Compound, Space group, Case, Theory, Result
Pt4NiAg, P4/mmm, -, MACE-MPA-0 (machine-learned potential), lowest optical phonon at the zone centre (negative if imaginary) 49.14 cm⁻¹
cubic GdHg, #221, "(110) surface, d_slab = 7.8 Å", DFT-PBEsol, mean distance to the nearest neighbour 3.161 Å; distance between the film's outermost nuclei 5.179 Å; shortest distance between two atoms 3.142 Å